Crystal	Case	Functional	Total spin population on the Al atoms [electrons]	Total spin population on the La atoms [electrons]	Total spin population on the O atoms [electrons]	Total spin population on the Zr atoms [electrons]
corundum (aluminum oxide)	zirconium replacing aluminum paired with lanthanum replacing aluminum, q = -1, S = 1, approximate C1 symmetry	PBEsol on HSE06 geometries	0.08	0.33	0.56	1.03